{"compound": "diffusive transport of copper along the Rh(111)/TiN(111) coincidence interface (TiN terminated by N)", "system": "matched at 16:13 surface cells, rotated by 13.9°, TiN strained by -0.4% and -0.4%", "method": "r²SCAN", "remark": "this method missed its lab check; an idealized interface", "migration barrier of the pair of substitutional Cu and a vacancy on Rh sites (along [-101]) [eV]": 1.54, "migration barrier of the pair of substitutional Cu and a vacancy on Rh sites (along [1-21]) [eV]": 1.54}
{"compound": "copper grain-boundary diffusion along the CSL Σ5 (310)[001] symmetric tilt boundary in face-centred cubic rhodium", "method": "GGA-PBEsol", "remark": "the same calculation in r2SCAN missed its lab check", "migration barrier of the pair of substitutional Cu and a vacancy on Rh sites (along [001]) [eV]": 0.99, "migration barrier of the pair of substitutional Cu and a vacancy on Rh sites (along [1-30]) [eV]": 1.01}